Crystal; Symmetry; System; Method; Remark; Principal ¹⁷O hyperfine value (smallest in size) [MHz]; Principal ¹⁷O hyperfine value (middle in size) [MHz]; Principal ¹⁷O hyperfine value (largest in size) [MHz]; Core-polarization part of the isotropic ¹⁷O hyperfine coupling [MHz]
α-quartz SiO2; P3221; Os on Si's site, charge -1, spin 3/2, about C2 symmetry, nucleus: O with 2 Si at 1.61 to 1.63 Å, 3.47 Å from the atom with the most spin, mean of 2 alike; HSE06; -; 0.22; 0.82; 0.87; 0.01
ferroelectric orthorhombic hafnium(IV) oxide; -; Ta–Al complex (Ta(Hf)–Al(Hf)), charge -1, spin 1/2, about C1 symmetry, nucleus: O with 1 Ta at 2.11 Å and 3 Hf at 2.12 to 2.26 Å, 2.11 Å from the atom with the most spin; HSE06; the electron may be partly the host's own; 4.51; 5.41; -6.04; 1.38
α-aluminum(III) oxide; -; Y–Ga complex (Y(Al)–Ga(Al)), charge -1, spin 1/2, about C1 symmetry, nucleus: O with 3 Al at 1.83 to 1.97 Å and 1 Ga at 1.88 Å, 1.88 Å from the atom with the most spin; HSE06; this charge is never the stable one; -53.4; -53.5; -70.9; 3.52
monoclinic zirconium(IV) oxide; P2_1/c, No. 14; Ga dopant on a Zr site, charge +2, spin 3/2, about C1 symmetry, nucleus: O with 3 Zr at 2.18 to 2.24 Å, 2.62 Å from the atom with the most spin; HSE06; a lower, rearranged state exists; 24.4; 24.9; -97.2; 34.8